{"compound": "cubic ScCo4In", "space_group": "F-43m, no. 216", "method": "r²SCAN", "electrons per atom (filled shells, Sc 3d)": 2.0, "band centre from the Fermi level (filled shells, Sc 3d) [eV]": -2.33, "electrons per atom (filled shells, Co 3d)": 7.8, "band centre from the Fermi level (filled shells, Co 3d) [eV]": -2.78, "electrons per atom (filled shells, In 5s)": 1.2, "band centre from the Fermi level (filled shells, In 5s) [eV]": -6.85}
{"compound": "tetragonal Cs4Mn2PdF12", "space_group": "I41/amd, no. 141", "method": "r2SCAN+U", "electrons per atom (filled shells, F 2p)": 5.7, "band centre from the valence band top (filled shells, F 2p) [eV]": -3.66}
{"compound": "cubic TmTl3", "space_group": "Pm-3m, no. 221", "method": "r²SCAN", "electrons per atom (filled shells, Tm 5d)": 2.1, "band centre from the Fermi level (filled shells, Tm 5d) [eV]": -2.27, "electrons per atom (filled shells, Tl 6s)": 1.3, "band centre from the Fermi level (filled shells, Tl 6s) [eV]": -6.31, "electrons per atom (filled shells, Tl 6p)": 1.8, "band centre from the Fermi level (filled shells, Tl 6p) [eV]": -3.04}
{"compound": "CsCuNpS3", "space_group": "Cmcm", "method": "r2SCAN+rVV10", "electrons per atom (filled shells, Cs 5p)": 6.0, "band centre from the valence band top (filled shells, Cs 5p) [eV]": -8.22, "electrons per atom (filled shells, Cu 3d)": 9.7, "band centre from the valence band top (filled shells, Cu 3d) [eV]": -1.98, "electrons per atom (filled shells, Np 6d)": 2.4, "electrons per atom (filled shells, Np 5f)": 4.0}
{"compound": "orthorhombic CaPd2Zn10", "space_group": "Fmmm, no. 69", "method": "r²SCAN", "electrons per atom (filled shells, Pd 4d)": 9.6, "band centre from the Fermi level (filled shells, Pd 4d) [eV]": -3.39, "electrons per atom (filled shells, Zn 3d)": 10, "band centre from the Fermi level (filled shells, Zn 3d) [eV]": -7.60}
{"compound": "CaLa3Ga4", "space_group": "P4/mmm", "method": "r²SCAN", "electrons per atom (filled shells, Ga 4p)": 2.1, "band centre from the Fermi level (filled shells, Ga 4p) [eV]": -1.42}
{"compound": "monoclinic FeTi(PO4)2", "space_group": "P21/m, no. 11", "method": "r2SCAN+U", "electrons per atom (filled shells, O 2p)": 5.0, "band centre from the valence band top (filled shells, O 2p) [eV]": -4.77}
{"compound": "monoclinic Ba3AuSi2", "space_group": "P21/c, no. 14", "method": "r²SCAN", "electrons per atom (filled shells, Ba 5p)": 6.0, "band centre from the Fermi level (filled shells, Ba 5p) [eV]": -14.19, "electrons per atom (filled shells, Au 5d)": 9.7, "band centre from the Fermi level (filled shells, Au 5d) [eV]": -4.90, "electrons per atom (filled shells, Si 3p)": 3.8, "band centre from the Fermi level (filled shells, Si 3p) [eV]": -2.02}